Calculated properties

We ran HSE06@PBE on an atomically thin sheet of Mg2SnBr6 and found that its calculated smallest direct gap is 3.994 eV.